In2Ga3O7 in P63/mmc was studied in r2SCAN meta-GGA, where its average volume per atom equals 12.0 Å^3/atom. Within r2SCAN+rVV10, Li8Cu8B9C30N9I16 in P2 is found to have an average volume per atom of 17.2 Å^3/atom. Ba1 La1 Mo1 O6 Tc1 in Pc was studied in r2SCAN+U, where its average volume per atom equals 13.3 Å^3/atom. Al4 O12 Si3 in I4₁22 was studied in r2SCAN meta-GGA, where its average volume per atom equals 9.4 Å^3/atom.